First-principles data

Calculations on ThPtGa in P-62m with DFT-r2SCAN yield an occupation n_6d per Th atom of 2.7, a Th 6d-band center vs. EF (occupied states) of -3.07 eV, an occupation n_5f per Th atom of 0.6, a Th 5f-band center vs. EF (occupied states) of -2.25 eV, an occupation n_5d per Pt atom of 8.7 and a Pt 5d-band center vs. EF (occupied states) of -4.12 eV.